Calculated properties

β-Si3N4(0001) with 6.0 F and 6.0 NH per nm², etch step (*N)2(*NH)SiF + HF(g) + H2O(g) → (*N)(*NH)SiF2 + *NH + H2O(g) (HF breaking the Si-N back bond (to *N), with H2O as the proton's relay), 1.50 nm² cell
functional: transition-state theory on HSE06-D3(BJ)//r2SCAN+rVV10
remark: r2SCAN+rVV10 missed its lab check on barriers
log10 of the rate constant of crossing the barrier in s⁻¹ (from the adsorbed state, 25 °C): -11.7
log10 of the rate constant of crossing the barrier in s⁻¹ (from the adsorbed state, 250 °C): -2.3
log10 of the rate constant of crossing the barrier in s⁻¹ (from the adsorbed state, 600 °C): 2.6

amorphous In-Ga-Zn oxide (In:Ga:Zn = 1:3:6), In atom (bonded to 5 O and 1 H; to 5 O without the defect; 1.91 Å from the defect) at an O vacancy holding two H (charge 0; as two H on metals; the missing O was bonded to 1 Ga and 3 Zn; nearest metals Ga at 1.6 Å, Zn at 2.1 Å, Zn at 2.2 Å, Zn at 2.7 Å and Zn at 3.4 Å)
functional: LAK on r2SCAN geometries
remark: such values missed their lab check, which had only other elements; a learned potential made the glass; the sign means little, as η is near 1
quadrupole coupling C_Q of ¹¹⁵In: 120 MHz

O-vacancy defect near the Hf0.5Zr0.5O2(100) (orthorhombic)/Al2O3 (amorphous) interface, within a-Al2O3, 5.1 Å beyond interface 2, first shell of 3 Al
functional: HSE06
remark: one site in one model; a lower structure may be missing; this method missed its lab check
effective correlation energy U (charge +1): -0.22 eV

low-cristobalite SiO2(101) (single-silanol coverage: 4.9 nm⁻²), band of the O-H stretch of weakly hydrogen-bonded OH bonded to Si and Sn (one mode per cell) at the reacting site after the step Sn-O-H* + HfCl4 → Sn-O-HfCl3* + HCl (earlier: SnCl4 binds at O-H and loses Cl as HCl, then H2O replaces the grafted group's Cl with OH, releasing HCl (three times)), cell area 1.6 nm²
functional: rev-vdW-DF2
remark: the product may have lower forms
mean length of the stretching bonds: 0.993 Å

free-standing ZrO2 slab (parent phase: antipolar orthorhombic Pbca, orientation: (001), cation layers: 6), indexed using lattice constants 10.1 × 5.3 × 5.1 Å, uncoated, 1 V_O and 2 Zr-site Y per lateral cell of 53 Å², dopants confined to the outermost cation plane
functional: PBEsol on r2SCAN+rVV10 geometries
remark: the same calculation in r2SCAN+rVV10 missed its lab check; includes a lasting rearrangement of the host; the doped film is only metastable with the dopants in the middle; includes a rearrangement of a face with the dopants in the middle
segregation energy from the film's middle (negative if favorable): -0.505 eV per Y

reaction Ni(acac)* → Ni(CH3C(O)CHC(CH2)O)* + H* on Al-terminated NiAl(100), acac: acetylacetonate
functional: rev-vdW-DF2
C-H distance in the transition state (breaking bond): 1.65 Å
magnitude of the transition state's imaginary frequency (rigid slab): 900 cm-1
net Bader charge on the adsorbate in the transition state: -4.43 e
zero-point correction to the forward barrier: -0.18 eV

the aqueous cleavage of the Si-O bond of SiF-O at a corner of the prism Si6O9, on the edge between its two triangles, whose other corners bear H (a cluster model of SiO2) by HF with H3O⁺, 3 further explicit waters, etchant at 1 mol/L, its parts already together, associative path
functional: ωB97M-V/SMD//B3LYP-D4
remark: this method missed its lab check; the change with temperature is unreliable
Gibbs energy barrier at 80 °C (largest rise from the reactants or any minimum reached first): 73.9 kJ/mol
log10 of the Eyring rate per bond in s⁻¹ (80 °C, 1 mol/L of preassociated etchant): 1.9

Al(MeCp)I adsorbed on Al-terminated D023-ZrAl3(110)
functional: optB88-vdW//rev-vdW-DF2
remark: the same calculation in rev-vdW-DF2 missed its lab check; some starts fell apart, so it may be short-lived
formation energy (against Al(s), CH4(g), HI(g) and H2(g)): 3.36 eV

zinc blende AlAs, C–vacancy defect pair (C_As–V_As), charge 0, atom: As with 4 Al at 2.46 to 2.49 Å, 3.9 Å from the defect
functional: HSE06 ΔSCF on r2SCAN geometries
remark: such values missed their lab check; one k-point can split like atoms by about 0.3 eV
core-level As 3d binding-energy shift (relative to the perfect crystal): 0.13 eV

amorphous InGaZnO4 (a-InGaZnO4), In atom (with a share of the trapped electrons; neighbours O at 2.04, 2.20, 2.23 and 2.37 Å; nearest metal Zn at 2.94 Å; 2.05 Å from the defect) at an O vacancy holding one H (charge -1; as H on metal; the missing O was bonded to 3 In and 1 Zn; nearest metals In at 1.7 Å, Zn at 1.7 Å, In at 2.1 Å, In at 2.5 Å and Ga at 3.6 Å)
functional: r2SCAN
remark: a learned potential made the glass; it may ionize in a larger cell; metals trap two of the electrons, and in HSE06 such forms are almost never as stable as charge +1
gain of s electrons in the atom's sphere (relative to the same atom without the defect): 0.20

protonolysis reaction SiBr4(g) + CH3SH(g) → SiBr3SCH3(g) + HBr(g)
functional: transition-state theory with Eckart tunneling on CCSD(T)//ωB97X-D3(BJ)
remark: the same calculation in ωB97M-V missed its lab check on rates; part of the path wasn't followed, so the barrier may be higher; its basis overbinds saddles with such heavy atoms, so the barrier is probably too low
log10 of the rate constant in cm³ molecule⁻¹ s⁻¹ (100 °C, high-pressure limit): -31.1
log10 of the rate constant in cm³ molecule⁻¹ s⁻¹ (200 °C, high-pressure limit): -27.5
log10 of the rate constant in cm³ molecule⁻¹ s⁻¹ (300 °C, high-pressure limit): -25.2
log10 of the rate constant in cm³ molecule⁻¹ s⁻¹ (400 °C, high-pressure limit): -23.5

gas-phase silylation Ru(acac)2(CO)2 + SiH2Cl2 → Ru(SiHCl2)(acac)(CO)2 + Hacac, Hacac: acetylacetone (enol), acac: acetylacetonate
functional: ωB97X-D3(BJ)
Ru-O distance (reacting bond in the first reactant): 2.05 Å
Ru-O Mayer bond order (reacting bond in the first reactant): 0.96
Hirshfeld charge on the Ru in the first reactant: 0.45 e
H-Si distance (reacting bond in the second reactant): 1.47 Å
H-Si Mayer bond order (reacting bond in the second reactant): 0.94

zinc blende Zn0.67Mg0.33O with In on 12.5% of the cation sites and compensating vacancies on 6.25% of the cation sites, stress-free, one quasi-random Zn23Mg16In6O48 cell
functional: r2SCAN+rVV10
mean Bader charge of Zn: 1.26 e
mean Bader charge of Mg: 1.73 e
mean Bader charge of In: 1.85 e
mean Bader charge of O: -1.41 e

a-In-Zn-O (cation ratio In:Zn = 1:1), O atom (bonded to 3 In and 1 Zn; 3.99 Å from the defect) at interstitial H (charge +1; as a hydroxyl; nearest metals In at 2.6 Å, Zn at 2.6 Å, In at 2.6 Å, In at 2.7 Å and In at 3.2 Å)
functional: LAK on r2SCAN geometries
remark: such values missed their lab check; a learned potential made the glass
quadrupole coupling C_Q of ¹⁷O: 2.15 MHz

amorphous-phase HfO2, θ(F) = 6.7 nm⁻², etch step *HfF4 + HCl(g) → *HfF4-Cl + H (on 1 O), where Cl is shared with Hf (HCl splitting its H-Cl bond), Hf site, CN = 7, starting bonds (Å): O 1.96/2.03/2.03, F 2.16/2.18/2.25/2.43, cell 1.19 nm²
functional: r2SCAN+rVV10
remark: one patch of a glass that a learned potential made; one site of one small amorphous model; the surface is metastable, as it has a lower form
zero-point correction to the adsorption energy before reaction: 0.05 eV

amorphous In-Ga-Zn oxide (In:Ga:Zn = 2:3:1), O atom (bonded to 1 In, 1 Ga and 2 Zn; 2.39 Å from the defect) at interstitial H (charge +1; as a hydroxyl; nearest metals Zn at 2.5 Å, In at 2.7 Å, Zn at 2.7 Å, In at 2.8 Å and Ga at 3.1 Å)
functional: r2SCAN
remark: such values missed their lab check; a learned potential made the glass; includes a lasting rearrangement of the glass
quadrupole coupling C_Q of ¹⁷O: -3.05 MHz
field-gradient asymmetry η: 0.76